Computed values

Formula, Space group, Method, Magnetic moment per atom [μB per atom]
Ti3AuO, Pm-3m, DFT (r2SCAN), 0.38